Crystal & Symmetry & System & Functional & Remark & Result \\
\hline
4H-SiC & P63mc & Mg on Si's site next to interstitial F, 4H polytype, charge 0, spin 1/2, on the quasi-cubic site of Si, about Cs symmetry, nucleus: C with 4 Si at 1.86 to 1.89 Å, 2.92 Å from the atom with the most spin, mean of 2 alike & r2SCAN on HSE06 geometries & - & net unpaired spin inside the atomic Voronoi polyhedron 0.019 electrons \\
a 5-atom Cu cluster on α-cristobalite SiO2(101) with 2.4 OSiMe3 and 2.4 OH per nm² & - & unreacted with the surface & r2SCAN+rVV10 & this method missed its lab check; may include a change of the surface itself; an atom lies within the surface; the flat form isn't level & energy of the heaped or upright form relative to the flat-lying form -0.42 eV \\
Al(CH$_{3}$)$_{2}$Cl* → Al(CH$_{3}$)$_{2}$* + Cl* on Al/Sc-terminated Al$_{3}$Sc(111) with 4.3 preadsorbed N(CH$_{3}$)$_{2}$ per nm² & - & surface cell area 1.16 nm² & harmonic transition-state theory on RPBE//rev-vdW-DF2 & the barrier may be far too high, as the path may not begin at the reactant's lowest pose; the surface itself rearranges; the layer rearranges into a higher form than its reference, and a lower one may exist; a lower path, on which other bonds change too, may exist; any barrier to entering the layer is left out; may be too fast, as any rise to the separated fragments isn't counted & log10 γ (reaction probability per gas-phase collision with the surface, no blocking by the layer, 300 °C) -25.0 \\
GaSb & - & Nb substitutional on Ga (Nb$_\text{Ga}$), chemical potentials referenced to the elemental phases & r2SCAN+rVV10 with HSE06 band edges & an unsure finite-size correction; not checked against measurements & formation energy (E$_{F}$ = E$_{g}$/2) 2.10 eV; lowest-formation-energy charge state at midgap 0.00 e \\
SiO2 on Si(110) & - & O atom (bonded to 2 Si at 1.62 to 1.66 Å with an angle of 136°; 3.8 Å from the defect's centre; 0.2 Å into the amorphous SiO2 from the interface) at interstitial H (charge -1; 1.3 Å into the amorphous SiO2 from the interface) in a stack & HSE06 ΔSCF & atoms' shifts narrowly missed their lab check; one small model of the interface & O 1s core-level shift with respect to the mean binding energy in the interior of a-SiO$_{2}$ without the defect -1.33 eV \\
(2×1)-reconstructed Si$_{0.5}$Ge$_{0.5}$(100) surface with each dimer atom terminated by one hydrogen atom & - & etch step (*Ge)(*Si)(*SiH)Ge(OH) + H2O(g) + H2O(g) → (*Ge)(*Si)Ge(OH)2 + *SiH2 + H2O(g) (H2O breaking the Ge-Si dimer bond, with a second H2O as the proton's relay), Ge centre, starting bond lengths Ge–O 1.81 Å, Ge–Si 2.40 Å, Ge–Si 2.48 Å, Ge–Ge 2.45 Å, 2.48 Å bond cleaved, surface area per cell 1.22 nm² & r2SCAN+rVV10 & one random arrangement of the alloy; the saddle covers only part of the step & dipole change Δμ per cell along the outward surface normal (TS minus starting surface) 0.17 e Å; Hirshfeld atomic charge q(Ge) of the reacting atom at the TS 0.31 e; Hirshfeld atomic charge q(Si) of the reacting atom at the TS -0.07 e \\
TiC & Fm$\bar{3}$m & Ti vacancy hopping, host-atom diffusion & DFT (r2SCAN) & - & relaxation volume in the lowest-energy state -1.0 Å3; defect relaxation volume in the saddle-point configuration 4.2 Å3 \\
Si & - & substitutional S atom next to a substitutional Se atom (S$_\text{Si}$–Se$_\text{Si}$), ground-state structure at each charge state q & hybrid DFT (HSE06) & - & change in defect formation energy at -1.5% volumetric strain under hydrostatic deformation, charge state +1, Fermi level at the VBM 43 meV; change in defect formation energy at +1.5% volumetric strain under hydrostatic deformation, charge state +1, Fermi level at the VBM -46 meV; strain-induced change in formation energy of the defect in charge state +1 with the Fermi level at the valence band maximum, most favourable orientation, (001) biaxial strain of -2% 94 meV; strain-induced change in formation energy of the defect in charge state +1 with the Fermi level at the valence band maximum, most favourable orientation, (001) biaxial strain of +2% 12 meV; change in defect formation energy at -1% strain under uniaxial stress along [110] for charge state +1, most favorable orientation, Fermi level at the VBM 36 meV; change in defect formation energy at +1% strain under uniaxial stress along [110] for charge state +1, most favorable orientation, Fermi level at the VBM -25 meV \\